Computed values

perfect crystal of bcc Mo, uniaxial extension normal to (310), 0 K, transverse dimensions held constant, no shearing, minimal periodic cell forbids slip, + = tension by r²SCAN → normal stress at 30% elongation 42.2 GPa, normal stress at 33% elongation 41.9 GPa, normal stress at 36% elongation 41.6 GPa